DFT results

We ran r2SCAN on hexagonal strontium gold silicide (SrAuSi) in P-6m2 and found that its calculated density is 7.06 g cm⁻³, its energy relative to competing phases is 20 meV per atom, its cohesive energy of the solid is 4.00 eV/atom and its density of states at the Fermi level is 0.50 per eV per atom. When TiSF in Pmmn is calculated with rev-vdW-DF2, the calculated density is 3.40 g cm⁻³, the energy relative to competing phases is 107 meV per atom and the density of states at the Fermi level is 0.41 per eV per atom. When tetragonal SnP2O4F5 in P4/nnc is calculated with r2SCAN+rVV10, the calculated density is 3.02 g cm⁻³, the energy relative to competing phases is 35 meV per atom and the cohesive energy of the solid is 4.72 eV/atom. When monoclinic Al4P2S3 in Cc is calculated with r2SCAN, the calculated density is 2.29 g cm⁻³, the energy relative to competing phases is 9 meV per atom and the cohesive energy of the solid is 4.35 eV/atom. When cubic iridium gallium silicide (IrGaSi) in F-43m is calculated with PBEsol, the calculated density is 10.03 g cm⁻³ and the density of states at the Fermi level is 0.55 per eV per atom. We ran r2SCAN on BaMo3S3 in P63/m and found that its calculated density is 5.97 g cm⁻³, its energy relative to competing phases is 71 meV per atom, its cohesive energy of the solid is 5.05 eV/atom and its density of states at the Fermi level is 0.31 per eV per atom. When tetragonal La-Au-In compound LaAu5In in I-4m2 is calculated with r2SCAN, the calculated density is 14.29 g cm⁻³, the energy relative to competing phases is -34 meV per atom, the cohesive energy of the solid is 3.92 eV/atom and the density of states at the Fermi level is 0.44 per eV per atom. We ran r2SCAN on KFeSe2 in C2/c and found that its calculated density is 3.73 g cm⁻³, its energy relative to competing phases is -56 meV per atom and its cohesive energy of the solid is 3.57 eV/atom.